NH₂-terminated α-cristobalite SiO₂(101) at 4.9 NH₂ nm⁻², etch step (*O)2SiF2 + HF(g) + NH3(g) → (*O)SiF3 + *OH + NH3(g) (HF breaking the Si-O back bond, with NH3 as the proton's relay; once the site has reacted with 1 HF), 1.63 nm² cell by HSE06-D3(BJ)//r2SCAN+rVV10 (remark: not checked against measurements; the surface is metastable, as it has a lower form) → simultaneous adsorption energy of both reactant molecules (below zero when bound) -1.19 eV, ΔEr for the most favorable site identified (isolated reactants → isolated products) -0.40 eV
alpha-aluminum oxide, Na replacing Al, charge -1, spin 1/2, about C1 symmetry, nucleus: Al with 6 O at 1.86 to 1.97 Å, 2.92 Å from the atom with the most spin by PBEsol on HSE06 geometries → ²⁷Al nuclear quadrupole coupling constant (NQCC) 1.27 MHz, net spin within the atom's Voronoi cell -0.002 electrons
an adatom of Au on free-standing monolayer BiOCl by r2SCAN+rVV10 + spin-orbit coupling (remark: depends on the cell's size; the same atoms are lower as another defect; one charge is never the lowest in HSE06 (negative U); such values missed their lab check) → (-/0) acceptor level above the valence band 2.51 eV, (-/0) acceptor level below the conduction band 0.34 eV, absolute (0/-1) transition level (vacuum level = 0) -5.23 eV
breaking of the silicon–silicon bond in Si(OH)₃-Si(SiH₃)(GeH₃)₂ (a molecular model of SiGe) by the OH⁻ ion in water, 3 further explicit waters, etchant at 1 mol/L, associative path by r2SCAN-D4/SMD//B3LYP-D4 (remark: this method missed its lab check) → ΔG(separated reactants → reactant complex) at 25 °C -25.8 kJ mol⁻¹, Gibbs free energy of the first transition state (Si-O bond formation and H transfer) relative to the separated reactants at 25 °C 31.3 kJ mol⁻¹, relative free energy ΔG of the adduct IM1 at 25 °C (separated reactants taken as zero) 9.7 kJ mol⁻¹, G(INT2) − G(separated reactants) at 25 °C (bond broken, new group on the center) -53.1 kJ mol⁻¹, free energy of the H-transfer transition state TS3 relative to the isolated reactants at 25 °C -41.7 kJ mol⁻¹, ΔG(separated reactants → product complex) at 25 °C -102.6 kJ mol⁻¹
polar orthorhombic (Pca21) Hf0.5Zr0.5O2 with Be on 3.12% of the cation sites and compensating vacancies on 1.56% of the O sites, (001) film at -2% biaxial strain, one quasi-random Zr16Hf15BeO63 cell, lowest unconstrained path found for polarization reversal in 32 formula units by HSE06 on r2SCAN+rVV10 geometries → computed band gap Eg (at the transition state) 5.5 eV
ZnTe (F-43m) with a substitutional lithium concentration of 1.1×10²¹ cm⁻³ (6.25% of the zinc sublattice), periodic array of neutral dopants, at the undoped r2SCAN+rVV10 lattice, no spin-orbit coupling by r2SCAN meta-GGA (remark: the same calculation in HSE06 missed its lab check) → doping-induced increase in optical bandgap 0.531 eV, hole conductivity effective mass 0.574 m_0, ħω_p 1.63 eV
molybdenum phosphide (MoP) in P6̄m2, No. 187, Ga in solid solution, rich limits set by the pure elements or spontaneous vacancies, ignoring other compounds by PBEsol on r2SCAN geometries (remark: the same calculation in r2SCAN missed its lab check) → equilibrium activation energy Q for diffusion via P vacancies in the Mo-rich limit, measured from its lowest-energy site 3.61 eV, activation energy for P-vacancy-mediated diffusion at equilibrium under P-rich conditions, referenced to the most stable site 5.13 eV
(111) BaF₂, reaction Ba* + F* + H2(g) → BaH* + HF(g) at a top Ba atom (originally bonded to 7 F), 1.48 nm² cell by RPBE//r2SCAN+rVV10 (remark: not checked against measurements) → ligand-uptake reaction energy 2.31 eV
Ge•(Si₂Ge) dangling bond near the relaxed Si₀.₂₅Ge₀.₇₅(001)/SiO₂ boundary, 0.9 Å into the Si0.25Ge0.75 from interface 1, total charge 0, reaction: Ge-H + H′2 → Ge-H′ + HH′ by r2SCAN meta-GGA (remark: one path at one site in one model; the products have a lower arrangement; the same calculation in HSE06 missed its lab check) → relative energy of the final state (zero = neutral passivated site alone + H₂ gas) 0.71 eV
an isolated pair of neutral La and Re atoms, lowest electronic state found, spin-unrestricted by scalar-relativistic CCSD(T) (remark: unlike r2SCAN's) → net number of unpaired spins at a separation of 0.8 Å 2, net number of unpaired spins at a separation of 1.8 Å 0.00, net number of unpaired spins at a separation of 2 Å 0.00
beta-Ga2O3 in C2/m, In on Ga's site next to interstitial O, charge -2, on the O site with 3 Ga at 1.84 to 1.94 Å and the Ga site with 6 O at 1.94 to 2.07 Å by r2SCAN meta-GGA → Ga Bader charge (one atom, 2.9 Å from the defect center) 1.95 e, Ga Bader charge (one atom, 3.0 Å from the defect center) 1.94 e, O Bader charge (one atom, 3.3 Å from the defect center) -1.30 e, O Bader charge (one atom, 3.4 Å from the defect center) -1.30 e, O Bader charge (one atom, 3.5 Å from the defect center) -1.30 e, O Bader charge (one atom, 3.6 Å from the defect center) -1.31 e
clean (111) surface of iridium, band of the antisymmetric N-C stretch of CH3 bonded to N (mixed with the rock of CH3 bonded to N; the higher in wavenumber of 2 such; 3 modes per cell) at the reacting site after the step Hf(NMe2)4 → Hf(NMe2)3* + NMe2*, 1.0 nm² cell by DFT (PBEsol) (remark: such values missed their lab check in r2SCAN+rVV10; the product may have lower forms) → intensity-weighted band center in the harmonic approximation 1171 cm⁻¹
amorphous Al2O3 on amorphous InGaZn4O7, In atom (bonded to 5 O at 2.05 to 2.15 Å; 2.3 Å from the defect's centre; 2.1 Å into the amorphous InGaZn4O7 from the interface) at an O vacancy (charge +2; 1.4 Å into the amorphous InGaZn4O7 from the interface) in a stack by r2SCAN ΔSCF on HSE06 geometries (remark: atoms' shifts narrowly missed their lab check; one small model of the interface) → ΔEB(In 3d) referenced to the average line position inside the a-InGaZn₄O₇ layer without the defect 0.38 eV
a-InGaZnO (In:Ga:Zn = 1:1:4), Zn atom (bonded to 5 O; to 4 O without the defect; 3.98 Å from the defect) at an O vacancy (charge +2; the missing O was bonded to 4 Zn; nearest metals Zn at 1.9 Å, Zn at 2.0 Å, Zn at 2.2 Å, Zn at 2.5 Å and Zn at 3.4 Å) by r2SCAN meta-GGA (remark: such values missed their lab check; a learned potential made the glass; includes a lasting rearrangement of the glass) → ⁶⁷Zn NQCC (C_Q) 14.1 MHz, asymmetry ηQ of the quadrupole coupling tensor 0.66
a-GaZnO (Ga:Zn = 5:1), O atom (bonded to 2 Ga and 1 Zn; 3.94 Å from the defect) at interstitial H (charge +1; as a hydroxyl; nearest metals Ga at 2.5 Å, Ga at 2.5 Å, Ga at 2.8 Å, Zn at 3.1 Å and Zn at 3.3 Å) by HSE06 on r2SCAN geometries (remark: such values missed their lab check; a learned potential made the glass) → ¹⁷O NMR quadrupolar coupling parameter C_Q 6.70 MHz
the gas-phase dissociation SnCpCl3⁻ → SnCpCl2⁻ + Cl by ωB97M-V//ωB97X-D3(BJ) (remark: not checked against measurements) → 0 K dissociation energy 1.91 eV
silicon (Si), Au–Ge complex (Au_Si–Ge_Si), charge +1, spin 1, about Cs symmetry, nucleus: Si with 3 Si at 2.34 to 2.36 Å and 1 Au at 2.43 Å, 2.43 Å from the atom with the most spin by PBEsol on HSE06 geometries (remark: the ground state is unsure) → net spin within the atom's Voronoi cell 0.218 electrons
H interstitial in 1:1:1 (In:Sn:Zn) amorphous In-Sn-Zn oxide, 150-atom sample no. 4, Fermi level at the conduction band minimum, against ½H2 by DD-PBE0 (remark: a learned potential made the glass; not checked against measurements) → formation energy at the most stable site in charge state +1 -1.15 eV, ΔEf(q = -1) at the lowest-energy site, with q = -1 limited to the hydride 0.81 eV, minimum E_form over sites (q = -1, hydroxyl next to 2 trapped electrons) -0.18 eV
MgAl₂O₄ in the amorphous state, reaction Al-O + HF → Al-F + H-O of one molecule with one Al-O bond, at one 1.76 Å bond picked for a low transition state, with the attacked Al bonded to 4 O, and the leaving O to 2 Al and 1 Mg at angles of 109° and 151° to the bond, at the transition state by r2SCAN+rVV10 (remark: a learned potential made the glass; other bonds change too; the attacked bond doesn't fully break; a higher saddle may lie on the way) → q_Bader(attacked Al) 2.49 e, leaving O Bader charge -1.58 e, AIM charge on the fluorine atom from the reactant molecule -0.85 e, q_Bader(transferred H) 0.68 e
ordered ZnSe₀.₂₅S₀.₇₅ in P4̄3m, No. 215, K replacing Zn, an ordered alloy, in the growth that favours it most, with chemical potentials relative to the elements of -2.18 eV for K and -1.56 eV for Zn by r2SCAN with HSE06 band edges + a polaron self-interaction correction (remark: not converged with the cell's size; not checked against measurements) → formation energy (charge 0, Fermi level at VBM) 2.74 eV
cubic scandia in Ia3̄, No. 206, H interstitial defect, net spin 1 μB at charge 0 and 0 μB at charge -1 by HSE06 hybrid DFT (remark: one charge is never the lowest (negative U)) → mass-weighted structural difference ΔQ = (Σ mi ΔR_i²)^½ between charge states 0 and -1 2.40 amu^½ Å, largest shift in atomic position between the relaxed 0 and -1 charge states 0.15 Å
single Cl-for-O substitution in an amorphous oxide with cation composition In:Ga:Zn = 5:1:6, at an O site originally bonded to Zn at 1.90 Å, Zn at 1.93 Å, In at 2.09 Å by r2SCAN meta-GGA (remark: a learned potential made the glass; not checked against measurements; one site in one model; a lower form exists; includes a lasting rearrangement of the glass) → Fermi level, counted upwards from the conduction band minimum, at which the ion takes two electrons and parts into a neutral O vacancy and a distant ion (charge +1) 1.08 eV
hafnium orthosilicate (HfSiO₄) in I4₁/amd, No. 141, Mn replacing Hf, net spin 4 μB at charge -1 and 5 μB at charge -2 by HISS → mass-weighted structural difference ΔQ = (Σ mi ΔR_i²)^½ between charge states -1 and -2 2.97 amu^½ Å, largest shift in atomic position between the relaxed -1 and -2 charge states 0.19 Å
titanium diboride (TiB₂) in P6/mmm, No. 191, C interstitial migration by PBEsol on rescaled r2SCAN geometries (remark: not checked against measurements; one hop wasn't confirmed by a DFT saddle, so a barrier may be higher; reaching this path from the most stable site may cost more) → classical (001) in-plane migration barrier (no ZPE) 0.11 eV, ZPE-corrected (001) in-plane migration barrier (ZPE from r2SCAN) 0.10 eV
reaction NiCp2* → Ni(cyclo[CCHCHCHCH])(Cp)* + H* on Ni/Si-terminated NiSi(111) precovered with 3.9 I per nm², 1.54 nm² cell by harmonic transition-state theory on RPBE//rev-vdW-DF2 (remark: may be too fast, as any rise to the separated fragments isn't counted; the reactant is unbound in this method, so this means little) → 200 °C forward rate constant, log10(k/s⁻¹) 3.9, 300 °C forward rate constant, log10(k/s⁻¹) 5.7, 400 °C forward rate constant, log10(k/s⁻¹) 6.9
Zn₂SnO₄ (P₄₁₂₂) with 6.25% of the Zn sites occupied by Hf (1.5×10²¹ cm⁻³), periodic array of neutral dopants, site beside 6 O, at the undoped r2SCAN lattice, site symmetry 2, no spin-orbit coupling by r2SCAN meta-GGA (remark: not checked against measurements; another form is close in energy, and other methods may prefer it) → doping-induced shift of the lowest sublevel of the split valence band edge -0.451 eV, spectral weight of the lowest VBM-derived level 10 %, shift caused by doping in the second lowest of the levels split from the top of the valence band -0.102 eV, spectral weight in the next-to-lowest level arising from valence band edge splitting 43 %, shift on doping of the third-lowest level of the split valence band edge 0.047 eV, spectral weight of the third-lowest level into which the valence band edge splits 27 %
outdiffusion of atomic oxygen at the cobalt/silicon-terminated CoSi(100) surface, the most weakly bound atom of an adsorbed layer of 5.1 O atoms/nm² (4 per cell), with the others left on the surface, from its most stable site up to 2.15 Å deep to that on the surface by RPBE on rescaled rev-vdW-DF2 geometries (remark: not checked against measurements; the saddle leads to a state with another adatom moved) → overall classical barrier height (ZPE excluded) 0.14 eV
amorphous InGaZnO₄ with a low mass density of 5.24 g cm⁻³, In atom (bonded to 5 O; to 6 O without the defect; 3.37 Å from the defect) at an O vacancy with one H 3.9 Å away (charge -1; as H on metal; the missing O was bonded to 2 In and 1 Ga; the metals nearest to the vacant site are In at 1.6 Å, In at 2.0 Å, In at 2.9 Å, In at 3.5 Å and Ga at 3.5 Å) by r2SCAN meta-GGA (remark: not checked against measurements; a learned potential made the glass; metals trap two of the electrons, and in HSE06 such forms are almost never as stable as charge +1; without the cell's charged background, about 0.2 eV higher per unit of positive charge; with the core hole its sign may differ) → In 1s binding energy shift without final-state effects, relative to the In average in the defect-free film -0.01 eV, initial-state In 1s core-level binding energy shift relative to the same atom in the defect-free structure -0.04 eV
the aqueous cleavage of the Ge-Ge bond of GeH(GeH3)2-GeH3 (a cluster model of germanium) by OH⁻ with N(CH3)4⁺, 3 further explicit waters, etchant at 1 mol/L, its parts already together, direct path with no adduct by ωB97M-V/SMD//B3LYP-D4 (remark: this method missed its lab check; no saddle was found, so a constrained structure stands in for it) → electronic energy of the first transition state relative to the separated reactants (Ge-O forms and Ge-Ge breaks) 23.2 kJ/mol
a-InGaO (In:Ga = 1:1), O atom (bonded to 2 In and 1 Ga; 3.91 Å from the defect) at interstitial H (charge +1; as a hydroxyl; nearest metals Ga at 2.4 Å, Ga at 2.7 Å, In at 2.8 Å, In at 2.8 Å and In at 2.8 Å) by LAK on r2SCAN geometries (remark: such values missed their lab check; a learned potential made the glass) → ¹⁷O NMR quadrupolar coupling parameter C_Q 4.11 MHz
amorphous In-Ga-Zn oxide (In:Ga:Zn = 2:1:2), O atom (bonded to 1 In and 3 Zn at 1.91 to 2.32 Å), defect-free, quenched sample 7 by r2SCAN with semicore states (remark: such values missed their lab check; a learned potential made the glass) → ¹⁷O NMR quadrupolar coupling parameter C_Q 1.01 MHz
amorphous In-Zn oxide (In:Zn = 1:3), In atom (bonded to 5 O; 2.45 Å from the defect) at interstitial H (charge -1; as a hydroxyl; nearest metals In at 2.4 Å, In at 2.5 Å, Zn at 2.6 Å, Zn at 2.8 Å and In at 3.0 Å) by r2SCAN meta-GGA (remark: not checked against measurements; a learned potential made the glass; it may ionize in a larger cell; metals trap two of the electrons, and in HSE06 such forms are almost never as stable as charge +1; without the cell's charged background, about 0.2 eV higher per unit of positive charge; with the core hole its sign may differ) → In 1s binding energy shift without final-state effects, relative to the In average in the defect-free film -0.23 eV, initial-state In 1s core-level binding energy shift relative to the same atom in the defect-free structure 0.12 eV